r²SCAN+rVV10 predicts that phosphorus replacing bismuth in paraguanajuatite (bismuth triselenide) has a nearest-neighbour P–Se distance, charge state 0 of 2.35 angstrom and an off-center displacement of P (charge state 0) of 0.26 angstrom.

DFT-HSE06 gives the phosphorus interstitial in B1 lead(II) selenide (remark: this charge state isn't settled) a nearest-neighbour P–Se distance, charge state +3 of 2.23 angstrom and a nearest-neighbour P–Se distance, charge state -1 of 2.21 angstrom.